Calculated properties

| Crystal | Method | Result |
|---|---|---|
| CH₃C(O)CC(CH₃)O* on Al-terminated RuAl(100) | rev-vdW-DF2 | shortest adsorbate-to-substrate O–Al bond distance 1.87 Å; shortest adsorbate-to-substrate C–Al bond distance 1.99 Å; longest C-C bond length in the adsorbate 1.51 Å; internal C-O bond length of the adsorbate 1.31 Å |
| CO2 adsorbed on Al/Sc-terminated Al3Sc(111) | rev-vdW-DF2 | shortest adsorbate-to-substrate O–Al bond distance 1.96 Å; shortest adsorbate-to-substrate O–Sc bond distance 2.22 Å; shortest adsorbate-to-substrate C–Al bond distance 1.95 Å; shortest adsorbate-to-substrate C–Sc bond distance 2.28 Å; longest O-C bond length in the adsorbate 1.36 Å |